First-principles data

ωB97X-D3(BJ) run on gaseous Hnacnac, name: N,N'-dimethyl-2,4-pentanediimine (enamine) finished: least positive CH₃ fragment charge (Hirshfeld) = 0.06 e, most positive Hirshfeld charge on a single CH₃ group = 0.10 e, Hirshfeld charge on each C atom that bears no H = 0.06 e, net charge on the NH group from Hirshfeld population analysis = -0.02 e, net charge on the CH group from Hirshfeld population analysis = -0.12 e, Hirshfeld charge q of the N atom without N–H bonds = -0.21 e
ωB97X-D3(BJ) run on gaseous OMCTS⁺, doublet, cation of: octamethylcyclotetrasiloxane finished: least positive CH₃ fragment charge (Hirshfeld) = -0.05 e, most positive Hirshfeld charge on a single CH₃ group = 0.29 e, min. signed Hirshfeld charge on one Si atom = 0.53 e, maximum Hirshfeld atomic charge q_max(Si) = 0.61 e, min. signed Hirshfeld charge on one O atom = -0.35 e, maximum Hirshfeld atomic charge q_max(O) = -0.32 e
ωB97X-D3(BJ) run on gaseous tBu-amd⁻, singlet, anion of: the neutral radical of the N,N'-di-tert-butylacetamidinato ligand finished: least positive CH₃ fragment charge (Hirshfeld) = -0.06 e, most positive Hirshfeld charge on a single CH₃ group = -0.05 e, algebraically smallest Hirshfeld (stockholder) charge on an individual C atom not attached to H = -0.04 e, maximum Hirshfeld charge q of an individual C atom lacking a bond to H = 0.04 e, min. signed Hirshfeld charge on one N atom = -0.32 e, maximum Hirshfeld atomic charge q_max(N) = -0.29 e
ωB97X-D3(BJ) run on gaseous NMe2Pr⁺, doublet, cation of: N,N-dimethylpropylamine finished: least positive CH₃ fragment charge (Hirshfeld) = 0.07 e, most positive Hirshfeld charge on a single CH₃ group = 0.28 e, least positive CH₂ fragment charge (Hirshfeld) = 0.09 e, most positive Hirshfeld charge on a single CH₂ group = 0.19 e, net Hirshfeld charge on the N atom = 0.10 e, minimum Hirshfeld spin population of an individual CH₃ moiety = 0.01
ωB97X-D3(BJ) run on gaseous iPrOH⁺, doublet, cation of: isopropanol finished: least positive CH₃ fragment charge (Hirshfeld) = 0.19 e, most positive Hirshfeld charge on a single CH₃ group = 0.34 e, net charge on the CH group from Hirshfeld population analysis = 0.24 e, net charge on the OH group from Hirshfeld population analysis = 0.24 e, minimum Hirshfeld spin population of an individual CH₃ moiety = 0.06, highest spin population of a single CH₃ unit from Hirshfeld analysis = 0.39
ωB97X-D3(BJ) run on gaseous iPrOH, name: isopropanol finished: least positive CH₃ fragment charge (Hirshfeld) = 0.01 e, most positive Hirshfeld charge on a single CH₃ group = 0.02 e, net charge on the CH group from Hirshfeld population analysis = 0.04 e, net charge on the OH group from Hirshfeld population analysis = -0.07 e
ωB97X-D3(BJ) run on gaseous Hguan, name: N,N'-diisopropyl-N'',N''-dimethylguanidine finished: least positive CH₃ fragment charge (Hirshfeld) = 0.00 e, most positive Hirshfeld charge on a single CH₃ group = 0.08 e, least positive CH fragment charge (Hirshfeld) = 0.03 e, most positive Hirshfeld charge on a single CH group = 0.06 e, algebraically smallest Hirshfeld (stockholder) charge on an individual N atom not attached to H = -0.24 e, maximum Hirshfeld charge q of an individual N atom lacking a bond to H = -0.12 e
ωB97X-D3(BJ) run on gaseous CH3CF2CH3⁺, doublet, cation of: 2,2-difluoropropane finished: least positive CH₃ fragment charge (Hirshfeld) = 0.26 e, most positive Hirshfeld charge on a single CH₃ group = 0.39 e, Hirshfeld charge q of the C atom without C–H bonds = 0.26 e, q_Hirshfeld per F atom = 0.05 e, minimum Hirshfeld spin population of an individual CH₃ moiety = 0.11, highest spin population of a single CH₃ unit from Hirshfeld analysis = 0.48
ωB97X-D3(BJ) run on gaseous OtBu, name: tert-butoxyl radical finished: least positive CH₃ fragment charge (Hirshfeld) = 0.02 e, most positive Hirshfeld charge on a single CH₃ group = 0.05 e, Hirshfeld charge q of the C atom without C–H bonds = 0.04 e, net Hirshfeld charge on the O atom = -0.14 e, minimum Hirshfeld spin population of an individual CH₃ moiety = 0.02, highest spin population of a single CH₃ unit from Hirshfeld analysis = 0.09
ωB97X-D3(BJ) run on gaseous dmamp⁻, singlet, anion of: 1-dimethylamino-2-methyl-2-propoxyl radical finished: least positive CH₃ fragment charge (Hirshfeld) = -0.11 e, most positive Hirshfeld charge on a single CH₃ group = -0.01 e, net Hirshfeld charge on the N atom = -0.18 e, net charge on the CH₂ group from Hirshfeld population analysis = -0.01 e, Hirshfeld charge q of the C atom without C–H bonds = -0.04 e, net Hirshfeld charge on the O atom = -0.51 e
ωB97X-D3(BJ) run on gaseous tBuCOOH⁺, doublet, cation of: pivalic acid finished: least positive CH₃ fragment charge (Hirshfeld) = 0.12 e, most positive Hirshfeld charge on a single CH₃ group = 0.16 e, algebraically smallest Hirshfeld (stockholder) charge on an individual C atom not attached to H = 0.06 e, maximum Hirshfeld charge q of an individual C atom lacking a bond to H = 0.31 e, net charge on the OH group from Hirshfeld population analysis = 0.20 e, Hirshfeld charge q of the O atom without O–H bonds = 0.00 e